First-principles data

monoclinic Pd2Sc2Ge3 (space group P2_1/m), neutral H in an interstitial position (H_i), 28-atom supercell, referenced to the pure elements / BEEF-vdW (remark: doubtful: it includes the strain energy of another functional's geometry) / defect formation enthalpy ΔH_f: 0.5 eV
PrRu4P12 (space group Im-3), neutral P-on-Ru antisite, 34-atom cell, from the pure elements / mBEEF (remark: doubtful: it includes the strain energy of another functional's geometry) / defect formation enthalpy ΔH_f: 2.2 eV
trigonal ZnTi3CN (space group P-3m1), neutral Zn-on-Ti antisite defect (Zn_Ti) (next to 3 N), 48-atom supercell, referenced to the pure elements / DFT (r2SCAN) / defect formation enthalpy ΔH_f: 2.3 eV
tetragonal Al8Ge (space group I4/mmm), neutral Ge-on-Al antisite defect (Ge_Al) (next to 11 Al and 1 Ge), in the germanium-rich limit, using a cell of 27 atoms / SCAN+rVV10 (remark: doubtful: it includes the strain energy of another functional's geometry) / defect formation enthalpy ΔH_f: 0.3 eV
tetragonal GaRh2YSi (space group P4/nmm), neutral vacancy on the Si sublattice (V_Si), 30-atom supercell, referenced to the pure elements / hybrid DFT (HSE06) (remark: doubtful: it includes the strain energy of another functional's geometry) / defect formation enthalpy ΔH_f: 3.3 eV
tetragonal Pd2Pt5Nb (space group I4/mmm), neutral Pt-on-Nb antisite defect (Pt_Nb), 32-atom supercell, referenced to the pure elements / hybrid DFT (HSE06) (remark: doubtful: it includes the strain energy of another functional's geometry) / defect formation enthalpy ΔH_f: 3.3 eV
CoAuF6, neutral vacancy on the Au sublattice (V_Au) in a sheet, 32-atom supercell, referenced to the pure elements / DFT (r2SCAN) (remark: doubtful) / defect formation enthalpy ΔH_f: 3.8 eV
triclinic Mo3W5Ta (space group P-1), neutral W-on-Mo antisite defect (W_Mo) (site 4 of 4), 36-atom supercell, referenced to the pure elements / PET-OMAD-S (machine-learned potential) / defect formation enthalpy ΔH_f: 0.0 eV
TbCo3B2 (space group P6/mmm), neutral Co vacancy, 36-atom cell, from the pure elements / DFT (PBEsol) / defect formation enthalpy ΔH_f: 2.8 eV
tetragonal NbTaSr2O6 (space group P4/mmm), neutral Ta self-interstitial (Ta_i), 30-atom supercell, referenced to the pure elements / r2SCAN+rVV10 / defect formation enthalpy ΔH_f: 8.0 eV
tetragonal Zn3AuPd2 (space group P4/mmm), neutral Zn-on-Pd antisite defect (Zn_Pd), 24-atom supercell, referenced to the pure elements / r2SCAN+SOC (remark: doubtful: it includes the strain energy of another functional's geometry) / defect formation enthalpy ΔH_f: 1.2 eV
Y4Ir7Ge6 (space group Im-3m), neutral Ir interstitial, 34-atom cell, from the pure elements / PET-MAD-S 1.6 (machine-learned potential) / defect formation enthalpy ΔH_f: 3.5 eV
monoclinic Pt3YP (space group Pm), neutral vacancy on the Pt sublattice (V_Pt) (9-fold site), 30-atom supercell, referenced to the pure elements / DFT (r2SCAN) / defect formation enthalpy ΔH_f: 1.8 eV
trigonal TaHf5C4N2 (space group P-3m1), neutral vacancy on the N sublattice (V_N), 36-atom supercell, referenced to the pure elements / r2SCAN+SOC (remark: doubtful: it includes the strain energy of another functional's geometry) / defect formation enthalpy ΔH_f: 3.3 eV
orthorhombic GaZr3O (space group Cmcm), neutral vacancy on the Ga sublattice (V_Ga), 30-atom supercell, referenced to the pure elements / SevenNet-0 (machine-learned potential) / defect formation enthalpy ΔH_f: 2.4 eV
monoclinic IrTa4C2 (space group P2_1/m), neutral vacancy on the Ta sublattice (V_Ta) (15-fold site), 28-atom supercell, referenced to the pure elements / DFT (r2SCAN) / defect formation enthalpy ΔH_f: 3.7 eV
In3AlP4 (space group I-42m), neutral Al interstitial, 32-atom cell, from the pure elements / MACE-MPA-0 (machine-learned potential) / defect formation enthalpy ΔH_f: 1.7 eV
orthorhombic NiCoGe (space group Pmc2_1), neutral Ni-on-Ge antisite defect (Ni_Ge) (next to 3 Co and 7 Ni), 24-atom supercell, referenced to the pure elements / hybrid DFT (HSE06) (remark: doubtful: it includes the strain energy of another functional's geometry) / defect formation enthalpy ΔH_f: -2.9 eV
cubic SnPdS (space group P2_13), neutral vacancy on the S sublattice (V_S), 24-atom supercell, referenced to the pure elements / SOGGA / defect formation enthalpy ΔH_f: 2.3 eV
Ba5SbP2 (space group Fmmm), neutral P vacancy, 32-atom cell, from the pure elements / vdW-DF-cx (remark: doubtful: it includes the strain energy of another functional's geometry) / defect formation enthalpy ΔH_f: 4.0 eV
tetragonal Pt3Hf5 (space group I4/mcm), neutral vacancy on the Hf sublattice (V_Hf) (15-fold site), in the hafnium-rich limit, using a cell of 32 atoms / r2SCAN+SOC (remark: doubtful: it includes the strain energy of another functional's geometry) / defect formation enthalpy ΔH_f: 2.8 eV
MgSc2InN (space group P4/mmm), neutral In vacancy, 30-atom cell, from the pure elements / r2SCAN+D3(BJ) / defect formation enthalpy ΔH_f: 3.8 eV
HfTa4VC4 (space group R-3m), neutral Ta vacancy (site 1 of 2), 40-atom cell, from the pure elements / PET-OMat-S (machine-learned potential) / defect formation enthalpy ΔH_f: 4.7 eV
trigonal Mo2AlTlO8 (space group P-3m1), neutral Tl self-interstitial (Tl_i), 36-atom supercell, referenced to the pure elements / AM05 (remark: doubtful: it includes the strain energy of another functional's geometry) / defect formation enthalpy ΔH_f: 2.0 eV